First-principles data

crystal	case	functional	remark	result
wurtzite Ga0.75Sc0.25N with 16.7% Y on the cation sublattice	stress-free, one quasi-random Ga28Sc12Y8N48 cell	r²SCAN	the same calculation in r2SCAN+rVV10 missed its lab check	high-frequency dielectric constant perpendicular to the c axis 5.93; ε∞ parallel to c 6.05
perovskite-type SrTiO3 in which calcium replaces 4 of the strontium atoms in 8 formula units	one quasi-random cell, (001) film clamped to the lattice of LaNiO3, space group Pm	LDA	not checked against measurements; for one orientation of the dopants	average biaxial stress (+ tensile, − compressive) -5.6 GPa; epitaxial strain (biaxial, positive if tensile) -1.67 %
the gas-phase dissociative ionization e⁻ + BCl(OH) → BCl + OH⁺ + 2 e⁻	-	ωB97M-V//ωB97X-D3(BJ)	not checked against measurements	thermodynamic energy threshold E_thr at 0 K 17.50 eV
cod adsorbed on Al-terminated θ-CuAl2(001)	cod: 1,5-cyclooctadiene	rev-vdW-DF2	-	shortest adsorbate-to-substrate C–Al bond distance 2.03 Å; length of the longest C-C bond within the adsorbed species 1.55 Å